DFT results

In$_{3}$AuO$_{6}$ (P-1, #2) by r2SCAN+D3(BJ) -> average electron effective mass 0.23 m_e
BaSnS$_{3}$ (R-3c, #167) by MS1 -> average electron effective mass 1.13 m_e